Computed values

r²SCAN predicts that a single layer of NbOI2-type NbOCl2 (+4% strain along the halogen-bridge axis with the chain axis fixed, relaxed starting from the polar phase) (remark: not checked against measurements) has a 2D stress component parallel to the metal–oxygen chains, tensile positive of 0.26 N/m and a 2D stress component along the axis of the halogen bridges, tensile positive of 2.73 N/m.